{"formula": "orthorhombic Li2SiS3", "sg": "Imm2, no. 44", "xc": "RS-DDH", "computed smallest valence-to-conduction band gap at the same k-point [eV]": 3.305}